{"formula": "Ti3Ir2PdZnIn2", "sg": "Amm2", "xc": "PBEsol", "volume [Å³/atom]": 16.1}
{"formula": "In3P2Sb", "sg": "Cm", "xc": "LDA", "computed gap between filled and empty levels [eV]": 0.000}
{"formula": "W8Mo", "sg": "I4/mmm", "case": "(110) facet, 20.0-Å-thick slab", "xc": "HSE06", "work function [eV]": 4.95}
{"formula": "RhAu8", "sg": "I4/mmm", "case": "(110) facet, 12.1-Å-thick slab", "xc": "r2SCAN", "density of states within about 0.2 eV of the Fermi level [states/eV per atom]": 0.466}
{"formula": "BaLa2Se3", "sg": "P-3m1", "case": "(10-10) facet, 3.8-Å-thick slab", "xc": "HSE12", "density of states within about 0.2 eV of the Fermi level [states/eV per atom]": 0.687}
{"formula": "La2Ni2Sn", "sg": "P4/mbm", "case": "(100) facet, 11.2-Å-thick slab", "xc": "PBEsol", "computed band gap [eV]": 0.00}
{"formula": "BaVSn2F8", "sg": "P-1", "case": "(010) facet, 16.5-Å-thick slab", "xc": "PBEsol+DMFT", "largest lasting moment of a d shell in the paramagnet [μB]": 2.971, "largest instantaneous moment of a d shell [μB]": 3.006}
{"formula": "In2Ga2PSb3", "sg": "P3m1", "case": "neutral Ga vacancy (next to 1 P and 3 Sb), 32-atom cell", "xc": "r2SCAN", "mean outward shift of the defect site's first shell of neighbours [Å]": -0.192, "largest shift of a host atom [Å]": 0.211}
{"formula": "YSeO3F", "sg": "P2_1/c", "case": "H substituting for O (HO) (3-fold site), 1 of 12 replaced", "xc": "HSE06", "computed widest gap near the Fermi level [eV]": 1.752, "computed gap between filled and empty levels [eV]": 1.752, "net spin moment of the cell [μB]": 1}
{"formula": "Ga6Te2Se3S", "sg": "Cm", "case": "nanosheet, 2 monolayers", "xc": "PBEsol+D3(BJ)", "remark": "doubtful", "electron affinity [eV]": 3.93}
{"formula": "Sr2Ag", "sg": "C2/m", "xc": "PET-OMAD-S (machine-learned potential)", "shear modulus (Hill average) [GPa]": 9.42, "Young's modulus (Hill average) [GPa]": 23.85, "Poisson's ratio (Hill average)": 0.265, "longitudinal speed of sound in a polycrystal [km/s]": 2.663, "transverse speed of sound in a polycrystal [km/s]": 1.505, "elastic Debye temperature [K]": 148.7}
{"formula": "Ta2Nb4CN5", "sg": "C2/m", "xc": "PET-OMAD-S (machine-learned potential)", "formation energy [eV/atom]": -1.23}
{"formula": "Ta4InC2As", "sg": "P-6m2", "case": "neutral As vacancy, 32-atom cell", "xc": "HSE06", "density of states within about 0.4 eV of the Fermi level [states/eV per atom]": 0.317}
{"formula": "FrAgSnCl2F4", "sg": "C2", "xc": "r2SCAN+SOC", "electron effective mass [m_e]": 0.61}
{"formula": "Nb3Mo", "sg": "Fm-3m", "case": "vanadium substituting for Mo, 1 of 8 replaced", "xc": "r2SCAN+rVV10", "substitution energy [eV]": 0.44}
{"formula": "NdPdSb2", "sg": "P4/nmm", "xc": "HISS", "density of states within about 0.4 eV of the Fermi level [states/eV per atom]": 0.446, "spin polarisation near the Fermi level [%]": -0.68, "largest spin moment on one atom [μB]": 3.056}